Simulation summary

Calculations on an ordered monolayer of the sulfonic acid C6H6O3S (R-SO3H → RSO3* + H*, R = phenyl, H* on a surface anion) on adsorbate-free β-phase Ga2O3(010) with BEEF-vdW on rev-vdW-DF2 geometries (remark: not checked against measurements; the uncoated surface has a lower, rebuilt form; a small difference, which magnifies errors) yield a reaction energy per additional molecule as coverage goes from 1.46 to 2.91 nm⁻² (negative if favourable) of -2.1 eV and a reaction energy per additional molecule as coverage goes from 2.91 to 4.37 nm⁻² (negative if favourable) of -1.1 eV. Calculations on an ordered monolayer of the phosphonic acid C11H26NO3P (R-PO(OH)2 → RPO3H* + ½ H2, R = 11-aminoundecyl) on clean Co(0001) with optB88-vdW on rev-vdW-DF2 geometries (remark: not checked against measurements; a small difference, which magnifies errors) yield a reaction energy per additional molecule as coverage goes from 3.17 to 3.81 nm⁻² (negative if favourable) of -2.8 eV and a reaction energy per additional molecule as coverage goes from 3.81 to 4.76 nm⁻² (negative if favourable) of -3.5 eV. With rev-vdW-DF2, we obtain for an ordered monolayer of the carboxylic acid C7H6O2 (R-COOH → RCOO* + H*, R = phenyl, H* on a surface anion) on bare tetragonal SrTiO3(001), SrO-ended (remark: not checked against measurements; a small difference, which magnifies errors) a reaction energy per additional molecule as coverage goes from 2.20 to 3.30 nm⁻² (negative if favourable) of -2.1 eV and a reaction energy per additional molecule as coverage goes from 3.30 to 4.95 nm⁻² (negative if favourable) of -1.8 eV. With optB88-vdW on rev-vdW-DF2 geometries, we obtain for an ordered monolayer of the carboxylic acid C7H6O2 (R-COOH → RCOO* + ½ H2, R = phenyl) on bare Pt(111) (remark: not checked against measurements; a small difference, which magnifies errors) a reaction energy per additional molecule as coverage goes from 3.75 to 4.28 nm⁻² (negative if favourable) of -1.4 eV and a reaction energy per additional molecule as coverage goes from 4.28 to 5.00 nm⁻² (negative if favourable) of -1.3 eV. Calculations on an ordered monolayer of the aminosilane C16H37NSi (O-H* + R-SiMe2(NMe2) → O-SiMe2R* + HNMe2, R = dodecyl) on Si(111), with one OH on each top Si atom with optB88-vdW on rev-vdW-DF2 geometries (remark: not checked against measurements; a small difference, which magnifies errors; at one density or more, includes a rearrangement of the surface) yield a reaction energy per additional molecule as coverage goes from 2.61 to 3.13 nm⁻² (negative if favourable) of -0.3 eV. Calculations on an ordered monolayer of the carboxylic acid C12H25NO2 (R-COOH → RCOO* + ½ H2, R = 11-aminoundecyl) on clean Au(111) with r²SCAN+rVV10 on rev-vdW-DF2 geometries (remark: not checked against measurements; without the herringbone reconstruction; a small difference, which magnifies errors) yield a reaction energy per additional molecule as coverage goes from 3.92 to 4.58 nm⁻² (negative if favourable) of -0.5 eV and a reaction energy per additional molecule as coverage goes from 4.58 to 5.49 nm⁻² (negative if favourable) of -1.8 eV.